* reaction Rh(CH2CCH2)* → Rh* + CH2CCH2* on Si-terminated MnP-type RhSi(011) (axes b < a < c): r2SCAN+rVV10//rev-vdW-DF2 (remark: the same calculation in rev-vdW-DF2 missed its lab check; a much lower path may exist) activation barrier relative to the adsorbed reactant 1.28 eV
* amorphous In-Zn oxide (In:Zn = 2:1), O atom (bonded to 3 In; 3.85 Å from the defect) at interstitial H (charge -1; as H on metal; nearest metals Zn at 1.7 Å, In at 1.8 Å, Zn at 3.0 Å, In at 3.2 Å and In at 3.3 Å): r2SCAN meta-GGA (remark: not checked against measurements; a learned potential made the glass; usually not the lowest form at this charge; without the cell's charged background, about 0.2 eV higher per unit of positive charge; with the core hole its sign may differ) O 1s binding energy shift in the initial-state approximation, relative to the O mean in the pristine film -0.43 eV, initial-state chemical shift of the O 1s XPS binding energy from the same atom's defect-free value 0.04 eV
* N dangling bond bonded to two Al and one Ga, close to the interface of Si3N4 on polar Al0.25Ga0.75N faces, 1.0 Å into the Al0.25Ga0.75N from interface 2, the N face, (000-1), of Al0.25Ga0.75N against Si3N4, Fermi level at the VBM of Al0.25Ga0.75N, against H2 molecules: HSE06 hybrid DFT (remark: one site in one model; not checked against measurements) E_f from the H-passivated site, q = 0 2.56 eV, E_f from the H-passivated site, q = -1 4.01 eV
* hydroxylated monoclinic ZrO2(-111) facet bearing 4.5 bridging OH groups per square nanometer, reaction Ru(tmm)(CO)3 → Ru(tmm)(CO)2* + CO (Ru(tmm)(CO)3 = tricarbonyl(trimethylenemethane)ruthenium) at a full inhibitor layer of trimethoxy(propyl)silane (bound by Si(nPr)(OMe)3 + H* → SiC5H13O2* + CH4O; 2.3 per nm²), less one molecule per cell,, 1.33 nm² cell, gas at 10 Pa: transition-state theory on r2SCAN+rVV10 (remark: not checked against measurements; with estimated vibrations) log10 of net reaction events per site per second at 150 °C, disregarding competing reactions -10.9, log10 of net reaction events per site per second at 250 °C, disregarding competing reactions -8.7, log10 of net reaction events per site per second at 350 °C, disregarding competing reactions -7.3
* In-Ga-Zn oxide (amorphous, 4:2:3 metal atomic ratio), In atom (with a share of the trapped electrons; neighbours O at 2.12, 2.20, 2.21, 2.23 and 2.29 Å; nearest metal In at 2.81 Å; 2.09 Å from the defect) at an O vacancy (charge 0; the missing O was bonded to 3 In; nearest metals In at 1.5 Å, In at 2.1 Å, In at 2.5 Å, Zn at 2.8 Å and Zn at 3.3 Å): LAK on r2SCAN geometries (remark: such values missed their lab check, which had only other elements; a learned potential made the glass; the sign means little, as η is near 1) quadrupole coupling constant C_Q of ¹¹⁵In 88 MHz, asymmetry parameter η of the electric field gradient tensor 0.71
* gas-phase reaction MoCl5 + Si(OCH3)(OSiH3)3 → Mo(OSi(OSiH3)3)Cl4 + CH3Cl, second reactant: a molecular model of a methoxy group; surface modeled: silica: ωB97M-V//ωB97X-D3(BJ) (remark: not checked against measurements) ΔH‡ (298 K, doublet path, vs. separated reactants) 142.4 kJ/mol
* IrAl (Pm-3m), randomly placed Cu atoms on Al sites, 6.1 per 100 lattice sites, or 12% of the Al sites: DFT (PBEsol) typical Cu–Cu NN distance 3.37 Å, typical separation of Cu from its nearest Al neighbour 2.93 Å, typical separation of Cu from its nearest Ir neighbour 2.57 Å, typical Al–Al NN distance 2.97 Å, typical separation of Al from its nearest Ir neighbour 2.55 Å, typical Ir–Ir NN distance 2.97 Å
* 4H-Ag, averaged over orientations, single crystal with fully diffuse surfaces: r2SCAN + a Boltzmann size-effect model (remark: not checked against measurements) electrical resistivity at T = 295 K for a square cross-section interconnect line with 5 nm width 18.5 μΩ-cm, electrical resistivity at T = 295 K for a square cross-section interconnect line with 10 nm width 10.3 μΩ-cm, electrical resistivity at T = 295 K for a square cross-section interconnect line with 20 nm width 6.10 μΩ-cm, electrical resistivity at T = 295 K for a square cross-section interconnect line with 50 nm width 3.54 μΩ-cm
* monoclinic HfO2 (P21/c), Sn(Hf)–O(i) complex, charge -2, atom: Sn with 7 O at 2.03 to 2.32 Å, part of the defect: r2SCAN ΔSCF (remark: such values missed their lab check, which had only other elements) Sn 3d XPS chemical shift vs. Sn on the Hf site (q = 0) -0.32 eV, initial-state Sn 3d binding-energy shift with respect to the Sn_Hf defect with charge 0 -0.28 eV, final-state component of the Sn 3d CLS (vs. Sn_Hf with q = 0) -0.04 eV
* F-transfer step from adsorbed AlF3 to the Rh(111) surface, AlF3* → AlF2* + F*: optB88-vdW//rev-vdW-DF2 (remark: the same calculation in rev-vdW-DF2 missed its lab check) activation barrier relative to the adsorbed reactant 1.19 eV, transition-state energy relative to the gas-phase reactant -0.13 eV
* amorphous In-Zn oxide (In:Zn = 1:1), O atom (neighbours Zn at 1.92 Å (which has 4 O), In at 2.15 Å (6 O), In at 2.18 Å (6 O), In at 2.26 Å (6 O)), defect-free, quenched sample 4, 1 eV broadening, energy scale calibrated to ZnO's measured peak: r2SCAN with a full core hole (remark: not checked against measurements; a learned potential made the glass) O K-edge XAS peak cross-section (1st of 3 peaks) 1.01 Mb, O K-edge absorption cross section at the 2nd of 3 peaks 0.66 Mb, maximum cross-section of the 3rd of 3 peaks in the O K-edge absorption spectrum 0.39 Mb
* isolated Ir adatom on the bare NiAl(110) surface, unreacted with the surface: RPBE (remark: the same calculation in r2SCAN+rVV10 missed its lab check) single-atom adsorption strength relative to the gas-phase atom (higher = more strongly bound) 4.95 eV
* aqueous conversion of [NiF3(H2O)3]⁻ (octahedral, triplet) to [NiF3(H2O)2]⁻ (square pyramidal, triplet), balanced by liquid water: LC-ωPBE-D3(BJ)/SMD//B3LYP-D4 with no outer waters (remark: not checked against measurements) ΔG°(25 °C) -0.5 kJ/mol
* intermetallic LaPd2Ga3 (P6/mmm), r2SCAN structure: DFT (PBEsol) ballistic conductance per unit area across the (0001) plane 0.446 ×10¹⁵ S/m², ballistic conductance per unit area across the (10-10) plane 0.637 ×10¹⁵ S/m², ballistic conductance per unit area across the (11-20) plane 0.653 ×10¹⁵ S/m², ballistic conductance per unit area across the (10-11) plane 0.605 ×10¹⁵ S/m²
* bare amorphous InGaZnO4, surface Zn atom (bonded to 3 O; 1.9 Å below the surface's top heavy atom; one of 2 alike): HSE06 ΔSCF on r2SCAN+rVV10 geometries (remark: its lab check passed, but had no case like this; one small patch, and a learned potential made the glass) zinc 2p3/2 core-electron binding energy shift (ΔCEBE) from the same level in the substrate 1.03 eV
* gas-phase dissociative electron attachment e⁻ + HCOOMe → O2CH⁻ + CH3, parent molecule: methyl formate: CCSD(T)//ωB97X-D3(BJ) (remark: not checked against measurements) thermodynamic threshold energy at 0 K 0.32 eV